Computed values

GLLB-SC predicts that a two-dimensional (2D) nanosheet of SnPtSe$_4$ has an electron effective mass m* of 0.48 m0. PBE predicts that orthorhombic HfSiO$_4$ (space group No. 69) has an electron effective mass m* of 0.76 m0. PBEsol predicts that orthorhombic Mg$_2$Hg$_2$Se$_3$S (space group No. 42) has an electron effective mass m* of 0.09 m0. PBE predicts that monoclinic ScYSi$_2$O$_7$ (space group No. 5) has an electron effective mass m* of 2.06 m0. r²SCAN+D3(BJ) predicts that monoclinic Al$_8$Te$_3$Se$_3$S$_2$ (space group No. 6) has an electron effective mass m* of 0.57 m0. LDA gives orthorhombic MgZnSnO$_4$ (space group No. 74) an electron effective mass m* of 0.23 m0. PBE predicts that monoclinic InZnSiN$_3$ (space group No. 9) has an electron effective mass m* of 0.23 m0. rev-vdW-DF2 predicts that a two-dimensional (2D) nanosheet of monoclinic MoO$_2$Br$_2$ (space group No. 9) (thickness 1 layer) has an electron effective mass m* of 0.65 m0.